Formula & System & Method & Remark & Quadrupole coupling C_Q of ⁷¹Ga [MHz] & Field-gradient asymmetry η \\
\hline
melt-quenched amorphous InGaZnO₄ (quench rate 3 K/ps) & Ga atom (bonded to 4 O; 2.86 Å from the defect) at an O vacancy (charge 0; the missing O was bonded to 1 Ga and 2 Zn; nearest metals Ga at 1.4 Å, Zn at 1.8 Å, Zn at 1.9 Å, Ga at 2.9 Å and Ga at 3.0 Å) & r2SCAN & such values missed their lab check; a learned potential made the glass & -13.1 & 0.51 \\